1. the gas-phase reaction Ni(CO)3(NCMe) → Ni(CO)2(NCMe) + CO, NCMe: acetonitrile: a collision-limit estimate on ωB97M-V//PBE0-D3(BJ) (remark: not checked against measurements; unsure, as CCSD(T) disagrees) log10 of an upper bound on the high-pressure rate constant in s⁻¹ (200 °C) 8.7, log10 of an upper bound on the high-pressure rate constant in s⁻¹ (300 °C) 10.4, log10 of an upper bound on the high-pressure rate constant in s⁻¹ (400 °C) 11.5
2. gas-phase dissociation CHF2CHF⁻ (in loosely held pieces) → CHF=CHF + F⁻, parent molecule: 1,2,2-trifluoroethyl radical: ωB97M-V//ωB97X-D3(BJ) (remark: not checked against measurements) dissociation energy at 0 K 0.94 eV
3. interstitial O2 in amorphous In-Zn-O (In:Zn = 1:5), at a site beside a void where it rests at charge 0 as a triplet O2 molecule, with O bonded to Zn at 2.35 Å, Zn at 2.46 Å, and O bonded to Zn at 2.43 Å: DD-PBE0 (remark: a learned potential made the glass; not checked against measurements, and a related check on crystals missed; one site in one model) effective correlation energy U 0.11 eV
4. monoclinic ZrO2, C-on-O substitution (C_O), charge +1, spin 1/2, on the O site with 3 Zr at a mean 2.09 Å, about C1 symmetry, nucleus: Zr with 6 O at 2.08 to 2.26 Å and 1 C at 2.29 Å, 2.29 Å from the atom with the most spin: r2SCAN on HSE06 geometries (remark: this charge is never the stable one) quadrupole coupling eQVzz/h of ⁹¹Zr -53.2 MHz, net spin on the atom (in its Voronoi cell) 0.010 electrons
5. the transition state of the gas-phase ligand exchange RhCp(CO)2 + AlCl3 → RhCl(CO)2 + AlCpCl2, singlet path, step 1 of 2: ωB97X-D3(BJ) Al-C distance (bond that the reaction forms) 2.08 Å, Al-C Mayer bond order (bond that the reaction forms) 0.70
6. reaction HCl* + O* → OH* + Cl* on Ni/Si-terminated NiSi(111) precovered with 10.4 O per nm², 1.16 nm² cell: harmonic transition-state theory on optB88-vdW//rev-vdW-DF2 (remark: the same calculation in rev-vdW-DF2 missed its lab check on clean surfaces' barriers; the surface itself rearranges; the layer rearranges into a lower form than its reference; an adsorbed state may be short-lived; the layer has a lower arrangement that the search missed; the layer rearranges into a higher form than its reference, and a lower one may exist; the search may have missed a lower arrangement of the layer; may include a further rebuilding of the surface) log10 of the backward rate constant in s⁻¹ (300 °C, per site at unit coverages) 7.2
7. gas-phase dissociation SnMe2(NMe2)⁺ → SnMe(NMe2)⁺ + CH3: ωB97M-V//ωB97X-D3(BJ) (remark: not checked against measurements) dissociation energy at 0 K 2.72 eV
8. amorphous InGaZnO4 of low density (5.24 g/cm³), In atom (neighbours O at 2.07, 2.08, 2.13, 2.17 and 2.23 Å; nearest metal In at 3.24 Å; 4.49 Å from the defect) at an O vacancy (charge +1; the missing O was bonded to 2 In and 1 Ga; nearest metals Ga at 1.8 Å, In at 2.3 Å, In at 2.4 Å, Ga at 3.2 Å and In at 3.4 Å): HSE06 on r2SCAN geometries (remark: a learned potential made the glass; this form is never the stable one in HSE06) net s spin on the atom (in its PAW sphere) 0.003 electrons, net p spin on the atom (in its PAW sphere) 0.001 electrons, net d spin on the atom (in its PAW sphere) 0.000 electrons